Calculated properties

Compound	Symmetry	Theory	Lowest ω_opt(Γ) (< 0 if imaginary) [cm-1]
In4GaP2As3	Imm2	DFT-PBE	45.55
Zn2PI	R3m, rhombohedral	SevenNet-l3i5+D3(BJ) (machine-learned potential)	54.08
ordered AlP0.8As0.2	R3m, rhombohedral	DFT (LDA)	61.22
Au5CuSn6	P-3m1	DFT-PBEsol	29.66